| crystal | symmetry | case | theory | remark | result |
|---|---|---|---|---|---|
| Co4Pt3Pd2Ni | P4/mmm | (110) surface, 7.5 Å film | DFT-HSE06 | doubtful: the cells may be in different spin or electronic states, so their differences needn't come from the stated change | density of states within about 0.2 eV of the Fermi energy 0.316 states/eV per atom; spin polarization around the Fermi energy -37.65 %; highest spin moment of any atom 2.510 μB |
| (001) Ba2SnTe3 surface | C2/c | 18.1 Å thin film | DFT-PBEsol | - | specific surface energy 0.3 J/m² |
| MgPd2As | Pnma | - | PET-MAD-S 1.6 (machine-learned potential) | - | average volume per atom 17 Å³ per atom |
| TiPt5 | - | (100) film, about 10 Å thick, with copper in place of the outermost platinum | DFT-PBEsol | - | vacuum work function 4.1 eV |
| ordered BaW0.5Mo0.5O4 | I-4 | nitrogen on the oxygen site (next to 1 W), 1 out of 16 | TASK | - | total spin moment per cell 0.996 μB; highest spin moment of any atom 0.603 μB |
| (100) WZnAl2 surface | I-4m2 | 5.5 Å thin film | SCAN+rVV10 | - | vacuum work function 4.5 eV |
| HfNb2Mo8 | C2/m | - | DFT-PBEsol | - | average volume per atom 16 Å³ per atom |
| (101) Fe2CoB2 surface | P4/mbm | 3.8 Å thin film | DFT-r2SCAN | - | density of states within about 0.2 eV of the Fermi energy 0.553 states/eV per atom; spin polarization around the Fermi energy -39.37 %; highest spin moment of any atom 2.897 μB |
| PtNi6Sn | P-6m2 | neutral oxygen interstitial defect, 24-atom supercell, elemental reference states | DFT-r2SCAN | - | formation energy E_f 1.0 eV |
| In7GaAsSb7 | Cm | neutral Sb vacancy (site 6 of 7), 48-atom cell, from the pure elements | optPBE-vdW | doubtful: it includes the strain energy of another functional's geometry | formation energy E_f 1.6 eV |
| LuOBr | - | tellurium on the bromine site in a sheet, Te doping level: 25% | optPBE-vdW | doubtful | vacuum work function 5.9 eV |
| YZr2N3 | P-3m1 | - | DFT-PBEsol | - | lowest optical phonon frequency at Γ (imaginary shown as negative) 144.2 cm^-1 |
| ordered AgTe0.5SSe0.5 | Cmc2_1 | - | DFT-PBEsol | - | formation energy from the elements 0.0 eV atom⁻¹ |
| (11-20) BaRuPtO6 surface | P312 | 7.9 Å thin film | DFT-HSE06 | doubtful: it includes the strain energy of another functional's geometry | specific surface energy 0.7 J/m² |
| (10-11) Au2AgSn4 surface | R-3m | 3.9 Å thin film | DFT-PBEsol | - | specific surface energy 0.5 J/m² |
| CaPt3B | P-6m2 | neutral Ca-on-Pt antisite, 30-atom cell, from the pure elements | DFT-PBEsol | - | formation energy E_f 2.1 eV |
| Mg2CuGa8 | Cmmm | In substituting for Ga (site 1 of 3), 1 in 24 | DFT-r2SCAN | - | energy of substitution 0.1 eV |
| (001) RbAgS3 surface | C2/c | 14.0 Å thin film | rMS-RPBEl | - | ionisation energy 4.5 eV |
| La3RhPt2Sn3 | P-62m | - | DFT-r2SCAN | - | density of states within about 0.2 eV of the Fermi energy 0.328 states/eV per atom |
| (100) Sr2Cu3O5 surface | Cmmm | 3.9 Å thin film | BLYP | - | density of states within about 0.2 eV of the Fermi energy 0.611 states/eV per atom |
| (010) NiPS surface | P2_1/c | 5.5 Å thin film | HSE12s | doubtful: it includes the strain energy of another functional's geometry | specific surface energy 0.4 J/m² |
| Y4PtCu3 | Pmm2 | - | DFT-PBEsol | - | formation energy from the elements -0.5 eV atom⁻¹ |
| La5FeAg2 | Pbam | (010) surface, 12.2 Å film | DFT-PBEsol | - | vacuum work function 3.1 eV |
| Ta2CN | Cmc2_1 | neutral carbon-on-nitrogen antisite, cell size N_atoms = 32 | DFT-HSE06 | - | density of states within about 0.4 eV of the Fermi energy 0.448 states/eV per atom |
| ScHfIr2 | - | (100) film, about 9 Å thick ({110} on the underlying cubic axes), with Rh for the outermost Ir | DFT-r2SCAN | - | vacuum work function 4.2 eV |
| Au2Cu2Sn | P4/mbm | lead on the tin site, 1 out of 6 | DFT-r2SCAN | - | lattice parameter along the a axis 7.039 Å; c-axis lattice parameter 3.341 Å; mean distance between the dopant and its 4 nearest neighbours 2.783 Å; relative variation of the volume per atom 0.817 % |
| (110) Nb5V surface | C2/m | 12.2 Å thin film | DFT-PBEsol | - | specific surface energy 2.6 J/m² |
| Hf3Mn2Fe | P4/mmm | (101) surface, 11.8 Å film | DFT-r2SCAN | doubtful: it includes the strain energy of another functional's geometry | specific surface energy 2.0 J/m² |
| Co3NiSi8 | P4/mmm | Fe substituting for Co (site 1 of 2), 1 in 12 | MS-B86bl | - | density of states within about 0.4 eV of the Fermi energy 0.299 states/eV per atom |
| CoRu3GeSi3 | R3 | - | DFT-HSE06 | - | theoretical energy gap 0.0 eV |
| (110) CaSc4Pd5 surface | P4/mmm | 4.7 Å thin film | PET-MAD-S 1.6 (machine-learned potential) | - | specific surface energy 1.1 J/m² |
| Ga2AlP2As | P1 | neutral Ga vacancy (site 3 of 4), 24-atom cell, from the pure elements | DFT-HSE06 | doubtful: it includes the strain energy of another functional's geometry | formation energy E_f 4.9 eV |